r²SCAN+rVV10 predicts that polar orthorhombic (Pca21) ZrO₂ with Ti on 6.25% of the cation sites ((111) film, biaxial strain ε = +2%, one quasi-random cation arrangement in a Zr₃₀Ti₂O₆₄ cell) has an average effective coordination number of Ti of 5.4, an average bond length of Ti of 1.978 Å, an average effective coordination number of Zr of 6.5, an average bond length of Zr of 2.146 Å, an average effective coordination number of O of 3.2 and an average bond length of O of 2.133 Å.